Calculated properties

Within PET-OMat-S (machine-learned potential), ordered LiBa₀.₅Sr₀.₂₅Ca₀.₂₅P [C2/m, monoclinic] (uniaxial strain ε = -0.75% along [100]) is found to have a strain energy Es of 0.219 meV per atom and a σ_uniaxial (tensile > 0) of -0.409 GPa.

Within SevenNet-l3i5 (machine-learned potential), Pd₃Cu₃Au₂ [Cmmm, orthorhombic] ((001)-plane biaxial strain: -1%) is found to have a strain energy Es of 1.281 meV per atom and an average in-plane normal stress (+ tensile, − compressive) of -1.430 GPa.

delafossite LaCuO₂ [R3̄m, rhombohedral] (+1.6% equibiaxial strain in (101̄0), other strain components zero) was studied in PET-OMat-S (machine-learned potential), where its strain energy Es equals 6.859 meV per atom and its average in-plane normal stress (+ tensile, − compressive) equals 3.621 GPa.

SnGe₁₁ [C222, orthorhombic] ((010)-plane biaxial strain: -1%) was studied in PET-OMat-S (machine-learned potential), where its strain energy Es equals 1.561 meV per atom and its average in-plane normal stress (+ tensile, − compressive) equals -1.004 GPa.

Within MACE-MPA-0 (machine-learned potential), Nb₅Ni [Cmmm, orthorhombic] (uniaxial strain ε = -2% along [001]) is found to have a strain energy Es of 3.308 meV per atom and a σ_uniaxial (tensile > 0) of -3.104 GPa.

C₄H₆AuF₆N₂P [Pa3̄, cubic] (uniaxial strain ε = +2% along [110]) was studied in SevenNet-l3i5+D3(BJ) (machine-learned potential), where its strain energy Es equals 0.145 meV per atom and its σ_uniaxial (tensile > 0) equals 0.170 GPa.

PbTe [P6₃/mmc, hexagonal] (uniaxial strain ε = +2% along [0001]) was studied in WC, where its strain energy Es equals 1.731 meV per atom, its σ_uniaxial (tensile > 0) equals 0.888 GPa and its median energy of optical excitations equals 2.148 eV.

Within r2SCAN+rVV10, CdTeMoO₆ [P4̄2₁m, tetragonal] (uniaxially strained by +3% along [110], zero transverse strain) is found to have a strain energy Es of 5.509 meV per atom and a σ_uniaxial (tensile > 0) of 4.099 GPa.

HfRh₅ [Cmmm, orthorhombic] ((100)-plane biaxial strain: +3%) was studied in DFT (r2SCAN) (remark: doubtful), where its strain energy Es equals 25.60 meV per atom.

Within r2SCAN+D3(BJ), IF₅ [Cmc2₁, orthorhombic] ((001)-plane biaxial strain: +1%) is found to have a strain energy Es of -0.329 meV per atom and an average in-plane normal stress (+ tensile, − compressive) of 0.283 GPa.

Within CHGNet 0.3.0 (machine-learned potential), ordered Zr₀.₅Ti₀.₅Ta₆W [Fm3̄, cubic] (uniaxial strain ε = +1% along [110]) is found to have a strain energy Es of 0.441 meV per atom and a σ_uniaxial (tensile > 0) of 0.772 GPa.

Within SevenNet-l3i5 (machine-learned potential), NbRu3O8 [C2/m] (+1% biaxial strain in the (001) plane) is found to have a strain energy Es of 1.294 meV per atom and an average in-plane normal stress (+ tensile, − compressive) of 1.901 GPa.

Pb₂SnTiO₆ [Fm3̄m, cubic] ((001)-plane biaxial strain: +1.5%) was studied in SevenNet-l3i5 (machine-learned potential), where its strain energy Es equals 4.925 meV per atom and its average in-plane normal stress (+ tensile, − compressive) equals 3.864 GPa.

MoWN4 [P-6m2] (+1% biaxial strain in the (11-20) plane) was studied in CHGNet 0.3.0 (machine-learned potential), where its strain energy Es equals 1.976 meV per atom and its average in-plane normal stress (+ tensile, − compressive) equals 3.118 GPa.

ordered Ga₀.₂In₀.₆Al₀.₂N [R3m, rhombohedral] (uniaxial strain ε = -0.75% along [112̄0]) was studied in r2SCAN+D4, where its strain energy Es equals 0.457 meV per atom and its σ_uniaxial (tensile > 0) equals -1.447 GPa.

Within DFT-PBEsol, LaAlF6 [Fm-3m] (+1% uniaxial strain along [110]) is found to have a strain energy Es of 0.256 meV per atom and a σ_uniaxial (tensile > 0) of 0.469 GPa.

Within MACE-MPA-0 (machine-learned potential), RhSn2 [I4/mcm] (-1% biaxial strain in the (110) plane) is found to have a strain energy Es of 2.729 meV per atom and an average in-plane normal stress (+ tensile, − compressive) of -2.224 GPa.

cubic SrTiO₃ [Pm3̄m, cubic] ((111)-plane biaxial strain: +1.2%) was studied in SevenNet-l3i5 (machine-learned potential), where its strain energy Es equals 3.574 meV per atom and its average in-plane normal stress (+ tensile, − compressive) equals 3.842 GPa.

Within PET-MAD-S 1.6 (machine-learned potential), hexagonal Li₃Sb [P6₃/mmc, hexagonal] (+3.6% equibiaxial strain in (0001), other strain components zero) is found to have a strain energy Es of 12.95 meV per atom and an average in-plane normal stress (+ tensile, − compressive) of 2.698 GPa.

HfSSe [P6₃mc, hexagonal] (uniaxial strain ε = -0.75% along [11̄00]) was studied in r2SCAN+rVV10, where its strain energy Es equals 0.606 meV per atom and its σ_uniaxial (tensile > 0) equals -1.000 GPa.

Ir₂CoPdSi₂ [P3m1, trigonal] ((0001)-plane biaxial strain: -3%) was studied in HSEsol (remark: doubtful), where its strain energy Es equals 31.44 meV per atom and its average in-plane normal stress (+ tensile, − compressive) equals -12.23 GPa.

Within DFT (r2SCAN), Bi₂TeO₆ [Aea2, orthorhombic] (+1.5% equibiaxial strain in (001), other strain components zero) (remark: doubtful) is found to have a strain energy Es of 4.081 meV per atom.

α-tetrathiafulvalene (C₆H₄S₄) [P2₁/c, monoclinic] ((001)-plane biaxial strain: +1.5%) was studied in PET-OMAD-S+D3(BJ) (machine-learned potential), where its strain energy Es equals 0.455 meV per atom and its average in-plane normal stress (+ tensile, − compressive) equals 0.356 GPa.

body-centered cubic Nb (shear strain of +1.8% between the [110] and [001] directions) was studied in DFT-PBEsol (remark: doubtful: the k-mesh, or the interpolation on it, may be too coarse), where its strain energy Es equals 0.386 meV per atom and its shear stress equals 0.372 GPa.